Calculated properties

gamma-AlTi in P4/mmm, tetragonal by r2SCAN → calculated bandgap energy 0.00 eV [experiment: AlTi (phase not stated): band gap 0 eV (metallic, no gap)]
CaMo2O4 in Fd-3m by r²SCAN+U → calculated bandgap energy 3.03 eV
monoclinic Sc₆CN₂ in C2/m, monoclinic by r2SCAN → calculated bandgap energy 0.00 eV
hexagonal Zr₄SiC₃ in P6₃/mmc, hexagonal by r2SCAN → calculated bandgap energy 0.00 eV
cubic AlNi₂O₄ in Fd3̄m, cubic by r2SCAN → calculated bandgap energy 0.00 eV
Cu3Sb0.75As0.25S4 in I-42m, random alloy by HSE06 (remark: The semilocal gap was 0.08 eV narrower at other k-points than at the end members' valleys, so the gap is too wide by about that) → calculated bandgap energy 0.50 eV
wurtzite MgSe in P63mc by r²SCAN+rVV10 → calculated bandgap energy 3.33 eV [experiment: MgSe (zinc blende, F-43m): band gap 4.05 eV (300 K)]
B₀.₅Ga₁.₅Se₃ in Cc, monoclinic, statistically disordered mixed crystal by HSE06 → calculated bandgap energy 2.16 eV